DFT results

Ce2Cl5O2 [Cmmm, #65] (-1.5% biaxial strain in the (010) plane) was studied in PBEsol, where its average volume per atom equals 25.6 Å3/atom.
CoPt3Ni12 [P4/mmm] was studied in PET-OMat-S (machine-learned potential), where its average volume per atom equals 11.8 Å3/atom.
Within PET-OMat-S (machine-learned potential), Pb6SSe6Sn2Te [Imm2, #44] is found to have an average volume per atom of 30.0 Å3/atom.
Ba2ULi2S5 [C2/m] was studied in PBEsol, where its average volume per atom equals 23.4 Å3/atom.
S4Te2Ti3 [P-3m1, #164] (-1.5% biaxial strain in the (0001) plane) was studied in r²SCAN+D3(BJ), where its average volume per atom equals 21.2 Å3/atom.
Zr2Ni3 [Cmce] was studied in SevenNet-0 (machine-learned potential), where its average volume per atom equals 15.6 Å3/atom.
BaCu2Pb2Y [P-3m1, #164] was studied in vdW-DF-cx, where its average volume per atom equals 25.7 Å3/atom.
Within PET-OMAD-S (machine-learned potential), Ga2Al2BP5 [R3m] is found to have an average volume per atom of 18.5 Å3/atom.
Within LDA, Al2Hg2Y [I4/mmm, #139] is found to have an average volume per atom of 20.2 Å3/atom.
LaMgO4Sc [Aem2, #39] was studied in MACE-MPA-0 (machine-learned potential), where its average volume per atom equals 13.1 Å3/atom.
Within BEEF-vdW, CaMgSb [I4/mmm, #139] (-3% uniaxial strain along [001]) is found to have an average volume per atom of 26.8 Å3/atom.
Cd4SSnTe4 [R-3m, #166] was studied in PET-OMAD-S (machine-learned potential), where its average volume per atom equals 26.1 Å3/atom.